Computed values

r2SCAN gives Ba2CoB2O6 in R-3m (+2.4% biaxial strain in the (0001) plane) a length of lattice vector a of 5.494 Å, a lattice parameter c of 16.10 Å, a crystal density of 5.342 g cm⁻³, a mean nearest-neighbor separation of 1.721 Å, a min. B–1NN distance of 1.395 Å and a longest B–neighbour distance in the first coordination sphere of 1.395 Å. GAM predicts that rock-salt TlCl in Fm-3m (+2% biaxial strain in the (110) plane, other dimensions held) has a lowest zone-centre optic mode frequency (negative when imaginary) of 50.10 cm^-1, a one-third of the trace of the high-frequency dielectric tensor of 3.654 and a static refractive index n(0) averaged over directions of 1.911. When unstrained TlCl (CsCl type, Pm-3m) is measured, the electronic permittivity is 5.1 (infrared reflectivity oscillator fit). When unstrained TlCl (Pm-3m) is measured, the refractive index is 2.247 (at 589 nm, 298 K).